Computed values

compound & space group & case & theory & remark & result \\
\hline
Mn4Co5Ga & P4/mmm, tetragonal & - & r2SCAN & - & density of states within about 0.4 eV of the Fermi level 0.743 states/eV per atom; spin polarisation near the Fermi level 48.72 %; largest spin moment on one atom 3.123 μB \\
Ca3Cu8Ga3 & P-1, triclinic & neutral copper-on-gallium antisite (4-fold site), 28-atom cell & HSE06 & - & density of states within about 0.4 eV of the Fermi level 0.325 states/eV per atom \\
InAl5N5As & P3m1, trigonal & - & LDA & - & density of states within about 0.4 eV of the Fermi level 0.122 states/eV per atom \\
Mo3Re2S10 & Cm, monoclinic & neutral molybdenum monovacancy (site 1 of 3), 30-atom cell & r2SCAN+SOC & doubtful: the average over energy may be far from the value at the Fermi level itself, and can even change the other way & density of states within about 0.4 eV of the Fermi level 0.269 states/eV per atom \\
Rh4Sn3As & Pm, monoclinic & substitutional platinum on the rhodium site (next to 1 As, 2 Rh and 5 Sn), 1 in 16 & HSE06 & - & density of states within about 0.4 eV of the Fermi level 0.270 states/eV per atom \\
ZrCuGa & P-6m2, hexagonal & - & HSE06 & - & density of states within about 0.4 eV of the Fermi level 0.295 states/eV per atom \\
Hf3FeCo2 & P-3m1, trigonal & neutral iron monovacancy, 36-atom cell & PBEsol & - & density of states within about 0.4 eV of the Fermi level 0.762 states/eV per atom; spin polarisation near the Fermi level 14.47 %; net spin moment of the cell 9.776 μB; largest spin moment on one atom 0.913 μB \\
LaO2 & P-1, triclinic & substitutional chlorine on the oxygen site (site 3 of 3), 1 in 18 & PBEsol & - & density of states within about 0.4 eV of the Fermi level 0.570 states/eV per atom \\